DFT results

rutile MoO₂ by DFT-r2SCAN (remark: doubtful: it includes the strain energy of another functional's geometry) => formation energy -2.1 eV per atom; vs experiment: formation enthalpy -130 kcal/mol (tetragonal, TiO2 type, 298 K)
Cd4HgS5 (I-4m2) by PET-OMAD-S (machine-learned potential) => formation energy -0.5 eV per atom
intermetallic FePdSnPb₃ (C2) by DFT-PBE (remark: doubtful: it includes the strain energy of another functional's geometry) => formation energy 0.0 eV per atom
NbSTe (R3m), two-dimensional crystal, 1 layer by vdW-DF-C09 (remark: doubtful: it includes the strain energy of another functional's geometry) => formation energy -0.7 eV per atom